Calculations on a neutral Sn vacancy (site 1 of 2) in Sn2Si6C7Ge (space group R3m, no. 160) (48-atom simulation cell) with HSEsol yield a density of states N(E) averaged over approximately E_F ± 0.4 eV of 0.120 states/eV per atom.
With HSE12, we obtain for Fe3CoNi2Ge3 (space group Amm2) a density of states N(E) averaged over approximately E_F ± 0.4 eV of 0.224 states/eV per atom, a DOS spin polarization near E_F of -4.44 % and a max. atomic spin moment m_s of 3.202 μ_B.
Calculations on substitutional Zn on the Ni site (4-fold site) in AuNi5Te8 (space group I-4m2, no. 119) (1 of 10 replaced) with MS1 yield a density of states N(E) averaged over approximately E_F ± 0.4 eV of 0.587 states/eV per atom.
Calculations on substitutional Au on the Pd site (site 2 of 2) in NaPd3Ge2 (space group Imma, no. 74) (1 of 18 replaced) with r²SCAN+SOC yield a density of states N(E) averaged over approximately E_F ± 0.4 eV of 0.233 states/eV per atom.